Formula, Symmetry, Method, Result
VKF₃, "R3̄m, rhombohedral", PBE0, "largest atomic magnetic moment 2.27 Bohr magnetons; net magnetization 0.00 T; lowest energy among non-FM spin configurations, referenced to FM -76 meV per magnetic atom"
NaN₂H₅, "Cc, monoclinic", DFT (r2SCAN), net magnetization 0.0 μB/atom